## D022 NbAl3 (No. 139), substitutional vanadium impurity at the aluminum site (site 2 of 2), 1 in 27
HSEsol results
density of states within about 0.4 eV of the Fermi level: 0.147 states/eV per atom
spin polarisation near the Fermi level: 41.86 %
net spin moment of the cell: 1.831 μB
largest spin moment on one atom: 2.085 μB

## Sc3Zr3MnSb2 (No. 189), neutral manganese-on-zirconium antisite, 27-atom cell
hybrid DFT (HSE06) results
density of states within about 0.4 eV of the Fermi level: 0.505 states/eV per atom
spin polarisation near the Fermi level: 40.51 %
net spin moment of the cell: 9.158 μB
largest spin moment on one atom: 4.310 μB

## famatinite Cu3SbS4, substitutional lead impurity at the copper site (site 2 of 2), 1 in 12
HISS results
remark: doubtful: a missing or small moment may come from starting with too little spin, or none
density of states within about 0.4 eV of the Fermi level: 0.181 states/eV per atom

## Ti3TaC2N2 (No. 166), substitutional zirconium impurity at the tantalum site, 1 in 4
MS-PBEl results
density of states within about 0.4 eV of the Fermi level: 0.350 states/eV per atom

## SrAuCuGe2 (No. 119), substitutional silicon impurity at the germanium site, 1 in 10
hybrid DFT (HSE06) results
density of states within about 0.4 eV of the Fermi level: 0.270 states/eV per atom

## BaCaCuO3 (P-1)
rev-vdW-DF2 results
density of states within about 0.4 eV of the Fermi level: 0.126 states/eV per atom

## RhPd3Ge4 (Pm), neutral Rh-on-Ge antisite (site 1 of 4), 32-atom cell
r2SCAN+SOC results
density of states within about 0.4 eV of the Fermi level: 0.404 states/eV per atom

## PtNi6Sn (No. 187), neutral nickel vacancy (site 2 of 2), 24-atom cell
DFT (r2SCAN) results
density of states within about 0.4 eV of the Fermi level: 1.064 states/eV per atom
spin polarisation near the Fermi level: -53.64 %
net spin moment of the cell: 9.549 μB
largest spin moment on one atom: 0.613 μB

## Mg3ZrCu8 (No. 156)
DFT (r2SCAN) results
density of states within about 0.4 eV of the Fermi level: 0.412 states/eV per atom

## Y8IrSi15 (No. 187)
OFR2 results
density of states within about 0.4 eV of the Fermi level: 0.406 states/eV per atom

## LaYBi2 (No. 166)
DFT (PBEsol) results
density of states within about 0.4 eV of the Fermi level: 0.191 states/eV per atom

## SrRhCoSi2 (No. 119), neutral rhodium-on-cobalt antisite, 25-atom cell
HSE12s results
density of states within about 0.4 eV of the Fermi level: 0.238 states/eV per atom

## MnCo2Bi3S6 (No. 12)
hybrid DFT (HSE06) results
density of states within about 0.4 eV of the Fermi level: 0.204 states/eV per atom
spin polarisation near the Fermi level: 37.47 %
largest spin moment on one atom: 4.031 μB

## Sr2Cu3Ga4Ge (No. 115), substitutional silicon impurity at the gallium site (site 1 of 3), 6.25% Si
HISS results
density of states within about 0.4 eV of the Fermi level: 0.297 states/eV per atom

## WPd6In (No. 123)
vdW-DF3-opt2 results
density of states within about 0.4 eV of the Fermi level: 0.662 states/eV per atom

## Fe5Co (P-3m1), Zn substituting for Co, 25% Zn
DFT (PBEsol) results
remark: doubtful: it relaxed to a cell whose proportions differ from the given one's by over 8%
density of states within about 0.4 eV of the Fermi level: 1.340 states/eV per atom
spin polarisation near the Fermi level: 0.72 %
net spin moment of the cell: 1.336 μB
largest spin moment on one atom: 0.917 μB

## MnCoSi2 (No. 123), neutral cobalt-on-manganese antisite, 32-atom cell
DFT (PBEsol) results
density of states within about 0.4 eV of the Fermi level: 0.451 states/eV per atom

## MgLaSn (P4/nmm), neutral La vacancy, 24-atom cell
optB88-vdW results
density of states within about 0.4 eV of the Fermi level: 0.669 states/eV per atom

## Hf2Mn3Fe (No. 166), substitutional nickel impurity at the manganese site, 1 in 12
hybrid DFT (HSE06) results
density of states within about 0.4 eV of the Fermi level: 0.393 states/eV per atom
spin polarisation near the Fermi level: -18.65 %
net spin moment of the cell: 34.18 μB
largest spin moment on one atom: 3.291 μB

## Si2C (I41/amd), N substituting for C, 1 in 10
LDA+SOC results
density of states within about 0.4 eV of the Fermi level: 0.277 states/eV per atom

## Y6SbP2Se3 (P-1), S substituting for P, 1 in 6
BEEF-vdW results
density of states within about 0.4 eV of the Fermi level: 0.356 states/eV per atom

## Zr6C2NSe3 (No. 12), substitutional iodine impurity at the selenium site (site 1 of 2), 1 in 9
DFT (PBEsol) results
density of states within about 0.4 eV of the Fermi level: 0.424 states/eV per atom

## Mg4PdZn2 (R-3m), In substituting for Mg (7-fold site), 1 in 16
r2SCAN+rVV10 results
density of states within about 0.4 eV of the Fermi level: 0.313 states/eV per atom

## α-WP2, substitutional chlorine impurity at the phosphorus site (8-fold site), 8.33% Cl
DFT (r2SCAN) results
density of states within about 0.4 eV of the Fermi level: 0.306 states/eV per atom

## Hf2RhNiCu2Al2 (P-4m2)
DFT (LDA) results
density of states within about 0.4 eV of the Fermi level: 0.523 states/eV per atom

## ZrNbV4 (No. 216), substitutional scandium impurity at the zirconium site, 1 in 4
DFT (PBEsol) results
density of states within about 0.4 eV of the Fermi level: 1.585 states/eV per atom

## Sc4InSnC2 (P-6m2)
DFT (PBEsol) results
density of states within about 0.4 eV of the Fermi level: 0.473 states/eV per atom

## TaNbCo3Cu (No. 160), substitutional tungsten impurity at the tantalum site, 1 in 4
DFT (LDA) results
density of states within about 0.4 eV of the Fermi level: 1.358 states/eV per atom

## Ag2GaAl6 (No. 12), neutral carbon at an interstitial site, 27-atom cell
r2SCAN+SOC results
density of states within about 0.4 eV of the Fermi level: 0.339 states/eV per atom

## TiTe (P4/nmm)
DFT (LDA) results
density of states within about 0.4 eV of the Fermi level: 0.834 states/eV per atom

## MoSiC2 (No. 160), neutral silicon vacancy, 28-atom cell
revTPSS results
remark: doubtful: the average over energy may be far from the value at the Fermi level itself, and can even change the other way
density of states within about 0.4 eV of the Fermi level: 0.391 states/eV per atom

## CeNiB4 (No. 139), neutral nickel vacancy, 24-atom cell
hybrid DFT (HSE06) results
density of states within about 0.4 eV of the Fermi level: 0.349 states/eV per atom